| Crystal | System | Method | Remark | Oxygen-17 quadrupolar coupling C_Q [MHz] |
|---|---|---|---|---|
| low-density amorphous structure of InGaZnO4 at 4.75 grams per cubic centimetre | O atom (bonded to 1 In, 1 Ga and 2 Zn at 1.97 to 2.23 Å), melt-quench model no. 5, without defects | HSE06 on r2SCAN geometries | such values missed their lab check; a learned potential made the glass | -2.22 |